crystal & space group & system & theory & lattice thermal conductivity [W/(m K)] & isotopically pure lattice thermal conductivity [W/(m K)] & lattice thermal conductivity in 100 nm grains [W/(m K)] & lattice thermal diffusivity [mm²/s] & isochoric heat capacity [MJ/(m³ K)] & heat capacity weighted anharmonic linewidth percent of frequency \\
\hline
CsRbCa2Bi2 & P4mm & at 600 K & r2SCAN+rVV10 & 0.65 & 0.66 & 0.56 & 0.68 & 0.95 & 4.7 \\